r²SCAN+rVV10 predicts that one lithium atom on an unsupported 1H-phase WS2 monolayer with one sulfur vacancy on the upper side (where it lands from above, in a periodic sheet of 80 atoms) has a HOMO energy relative to the vacuum level on the atom's side of -4.72 eV and a LUMO level, with the atom-side vacuum level as zero of -4.10 eV.
r²SCAN + T-matrix and Boltzmann transport gives Ir_Si in 3C-SiC (F-43m, cubic) (charge +1, no free-carrier scattering, 1e20 defects/cm³) (remark: this method missed its lab check on dopants that give free carriers) a κ_lat at 300 K with the defects modeled as pure mass disorder of 175 W/m-K.
r2SCAN gives Y_i in diamond cubic Si (net spin 0 μB at charge +3 and 1 μB at charge +2) (remark: from an extrapolated curve; such barriers missed their lab check, and real ones can be far lower) an electron capture barrier E_b (classical, CCD, initial charge state q = +3) of 2.18 eV.
r²SCAN+rVV10 gives HfCp2Me2 adsorbed on diamond(100)-(2×1), with one H on each dimer atom (coverage 0.99 per nm², intact) an energy cost of deforming the surface to its adsorbed geometry of 0.00 eV, a ΔE_def of the adsorbate of 0.00 eV, an adsorbate-surface interaction energy E_int at the adsorbed geometry of -0.59 eV and a ΔE_c,nl on adsorption (nonlocal dispersion term) of -0.52 eV.